Simulation summary

According to r²SCAN+rVV10, Se8 Sn1 Ti4 (space group P-3m1) has an energy of formation of -1.17 eV/atom.